crystal  symmetry  system  method  remark  ΔE$_f$ [eV/atom]
PbSi$_4$C$_5$  R3m, rhombohedral  -  PET-MAD-S 1.6 (machine-learned potential)  -  0.21
ordered In$_{0.5}$Ga$_{0.5}$BN$_2$  P3m1, trigonal  -  DFT (PBE)  -  -0.05
SrNi6B4  P-3m1  -  DFT (PBE)  -  -0.28
ordered Sn$_{0.5}$Ge$_{0.5}$N  I$\bar{4}$2d, tetragonal  -  DFT (PBE)  -  0.38
ordered Ga$_{0.25}$Al$_{0.75}$N  P$\bar{4}$3m, cubic  -  rVV10  -  -1.27
Sn$_6$Te$_5$Se  Amm2, orthorhombic  -  DFT (PBE)  doubtful: it includes the strain energy of another functional's geometry  -0.29
Ca$_3$HfTi$_2$O$_9$  P$\bar{3}$m1, trigonal  -  r2SCAN meta-GGA  -  -3.48
Cs$_2$K$_3$NaO$_2$Te  P$\bar{4}$m2, tetragonal  -  MS2  doubtful: it includes the strain energy of another functional's geometry  -0.99
SnSi2CGe2  I-4m2  -  r2SCAN meta-GGA  -  0.43
Pb$_3$S$_2$Se  P2/m, monoclinic  -  DFT (PBEsol)  -  -0.54
PbSi3C2Ge2  P3m1  -  DFT-LDA  -  0.27
Hf4AlN3  P63/mmc  -  DFT (PBE)  -  -1.37
KYSn2O6  Amm2  started as Amm2  SCAN  -  -2.36
ordered Hf$_{0.5}$Ti$_{0.5}$SiO$_4$  I$\bar{4}$m2, tetragonal  -  DFT (PBE)  -  -2.98
MnFe$_4$Co$_3$  Pm, monoclinic  -  r2SCAN meta-GGA  doubtful: it includes the strain energy of another functional's geometry  -0.08
Ni2PBr  P-6m2  -  r2SCAN meta-GGA  -  -0.24